| crystal | symmetry | system | method | remark | E_vac − E_VBM [eV] |
|---|---|---|---|---|---|
| SrS | - | (001) film, about 15 Å thick, with Pb for the outermost Sr | GGA-PBEsol | - | 4.66 |
| NaAlSe2 | I-42d | (110) surface, 4.7 Å film | MVS | - | 6.02 |
| tetragonal Cd2SeTe(110) surface | I-42d, tetragonal | 4.4-Å-thick slab | HSEsol | - | 6.12 |
| orthorhombic BaCaZnP2(100) surface | Cmc21, orthorhombic | 8.3-Å-thick slab | r2SCAN+rVV10 | - | 3.52 |
| trigonal SnSiGe2(10-10) surface | P-3m1, trigonal | slab thickness 3.6 Å, H-passivated | r²SCAN | - | 4.91 |
| monoclinic Mg3ZnO4(010) surface | Cm, monoclinic | 8.2-Å-thick slab | HSE | - | 6.56 |
| Ba4PI5 | C2/m | (010) surface, 9.7 Å film | r²SCAN | - | 4.00 |
| orthorhombic Cs2TlSb(100) surface | Imm2, orthorhombic | 6.9-Å-thick slab | HLE16 | - | 2.39 |
| monoclinic LuNbO4(110) surface | C2/m, monoclinic | 11.3-Å-thick slab | r2SCAN+D3(BJ)-ATM+SOC | - | 6.81 |
| tetragonal InAlBi2(110) surface | I-42d, tetragonal | 9.3-Å-thick slab | vdW-DF3-opt1 | - | 4.46 |
| Ba2NiF6 | - | (0001)-cut slab, ≈9-Å-thick layer with the outermost Ba substituted by Ca, indices in the ordered crystal's lattice basis | HSE | - | 7.70 |
| monoclinic K2HSBr(010) surface | P21/m, monoclinic | 14.4-Å-thick slab | r2SCAN+D4 | - | 5.03 |
| monoclinic Mo3S2SeTe3 | Cm, monoclinic | freestanding sheet, 1-layer-thick film | HISS | doubtful | 6.00 |
| K2NiF4-type Ca2SiO4 | I4/mmm | (100) surface, 3.6 Å film | LDA | - | 4.55 |
| orthorhombic BaSn2Te3(110) surface | Pmc21, orthorhombic | 4.1-Å-thick slab | r²SCAN | - | 4.82 |
| tetragonal RbClF(110) surface | I4/mmm, tetragonal | 8.4-Å-thick slab | r²SCAN | - | 6.47 |
| monoclinic In2GaAl2As5(100) surface | C2, monoclinic | 9.2-Å-thick slab | HSE | - | 4.91 |
| alpha-PbO2-type MgF2(010) surface | - | 11.1-Å-thick slab | TASK | - | 9.02 |
| AuGaSe2 | P42/m | (101) surface, 17.6 Å film | EV93 | - | 5.61 |
| BaCuSbSe3 | P21/m | (010) surface, 6.2 Å film | HISS | - | 4.85 |
| OsTlO3 | R-3 | (11-20) surface, 10.7 Å film | r²SCAN | - | 4.20 |
| Na2LiCoH6 | - | (110) film, about 7 Å thick, with F for the outermost H | HSE | - | 7.35 |
| K5AuCl4 | C2/m | (010) surface, 4.4 Å film | HISS+SOC | - | 5.37 |
| SnInSbTe4 | R3m | sheet, 2 layers | mBEEF | doubtful | 5.51 |
| trigonal GaAl3N2P2(11-20) surface | P3m1, trigonal | 7.0-Å-thick slab | GGA-PBEsol | - | 5.35 |
| monoclinic KFeAgF6(100) surface | C2, monoclinic | 11.8-Å-thick slab | optB88-vdW | - | 7.13 |
| MgCd2SSe2 | Cmc21 | (010) surface, 7.3 Å film | TASK | - | 6.22 |
| hexagonal KVSe2(11-20) surface | P63/mmc, hexagonal | 6.9-Å-thick slab | r²SCAN | doubtful: the cells may differ in a second way, such as a distortion that only some of them made, so their differences needn't come from the stated change | 3.14 |
| Cs4ZnAs2 | R-3m | (11-20) surface, 9.2 Å film | HSE | - | 2.68 |
| monoclinic TiGa2F8(010) surface | C2/m, monoclinic | 3.4-Å-thick slab | LDA | - | 7.44 |
| monoclinic La2Ti2O7(110) surface | C2/m, monoclinic | 11.6-Å-thick slab | r²SCAN | - | 6.29 |
| cubic Sr2RuH6(110) surface | Fm-3m, cubic | 10.6-Å-thick slab | LDA | - | 4.14 |